First-principles data

Compound	Space group	Case	Functional	Remark	Result
MoS3SeW	P3m1	+1.6% biaxial strain in the (0001) plane	GFN1-xTB (tight binding)	-	energy difference ΔE with respect to the unstrained lattice 5.532 meV atom⁻¹; half-trace of the in-plane stress tensor (compression negative) 3.031 GPa
Ti2CS2	I4/mmm	-0.5% biaxial strain in the (001) plane	LDA (VWN)	doubtful	density of states within about 0.2 eV of the Fermi energy 0.274 states/eV per atom
GST-124 (GeSb2Te4)	-	2D sheet	DFT-PBEsol	-	calculated band-gap energy 0.37 eV
CuNb2Ru	P4/mmm	-3% uniaxial strain along [001]	PET-OMat-S (machine-learned potential)	-	volume per atom 15.7 A^3/atom
In2LiPd	Fm-3m	-	DFT-PBEsol	-	volume per atom 17.3 A^3/atom
Co3Fe4Ni	Cmmm	-	DFT-r2SCAN	-	density of states within about 0.2 eV of the Fermi energy 0.808 states/eV per atom; spin polarisation of the electronic states near the Fermi level -68.53 %; largest atomic spin magnetic moment 2.996 μB
CaMg2PBi	P3m1	+3.6% biaxial strain in the (11-20) plane, other dimensions held	DFT-PBE	-	calculated band-gap energy 0.32 eV
As2B3In2N3	R3m	-	DFT (LDA)	doubtful: it includes the strain energy of another functional's geometry	formation energy from the elements 0.00 eV per atom
HfOsSi	P-62m	-	revTPSS	-	density of states within about 0.2 eV of the Fermi energy 0.429 states/eV per atom
MgMn	Pm-3m	-	SevenNet-0 (machine-learned potential)	-	volume per atom 17.2 A^3/atom
Ba2O6TiZr	P4/mmm	+1.5% shear strain between [001] and [110]	DFT-PBE	-	mean nearest-neighbour distance 2.204 Å; shortest O–neighbor distance in the first coordination shell 1.998 Å; first-shell O bond distance (max.) 2.125 Å
Ti2C	Fd-3m	-	DFT-PBEsol	-	density of states within about 0.4 eV of the Fermi energy 0.539 states/eV per atom